Computed values

bilayer of WSiGeN4 (N-Ge-N-W-N-Si-N from the bottom) on MoSi2N4 in AbBcBbA AbBcBbA stacking, sites lettered from the bottom, anions in capitals, strained to a common lattice / optB86b-vdW (remark: not checked against measurements) / energy difference from the AbBcBbA BcCaCcB stacking: 62.04 meV per unit cell / d_int (distance between the layers' facing atomic planes): 3.419 angstrom / dipole potential step (upper vacuum relative to lower vacuum): 534.4 mV
parallel bilayer of MoSi2N4 in AbBcBbA AbBcBbA stacking, at -2% biaxial strain, sites lettered from the bottom, anions in capitals / rev-vdW-DF2 (remark: not checked against measurements) / energy difference from the AbBcBbA BcCaCcB stacking: 50.01 meV per unit cell / d_int (distance between the layers' facing atomic planes): 3.429 angstrom